When the HgMg$_{2}$F$_{6}$ (101) surface (P4$_{2}$/mnm, No. 136) is calculated with r²SCAN, the surface energy σ is 0.64 J/m2.
We ran r²SCAN on the FeCaOSe (001) surface (Pnma, No. 62) and found that its surface energy σ is 0.70 J/m2.
When the (010) surface of Ag2NiMnO4 (P2/m) is calculated with r2SCAN+U (remark: may be polar), the surface energy σ is 1.20 J/m2.
When the (010) surface of Ca3Ag2Sn3 (Cmcm) is calculated with r²SCAN, the surface energy σ is 0.64 J/m2.
When the (110) surface of K3AlF6 (Fm-3m) is calculated with r2SCAN+rVV10 (remark: perhaps lowered by a distortion), the surface energy σ is 0.49 J/m2.
We ran r2SCAN+rVV10 on the (0001) surface of BiSb3Te3 (R-3m) and found that its surface energy σ is 0.16 J/m2.
We ran r²SCAN on the NiNb$_{4}$Si (102) surface (P4/mcc, No. 124) (no spin) and found that its surface energy σ is 2.68 J/m2.
When the Sc$_{3}$SbSe$_{2}$ (10$\bar{1}$) surface (C2/c, No. 15) is calculated with r²SCAN, the surface energy σ is 0.47 J/m2.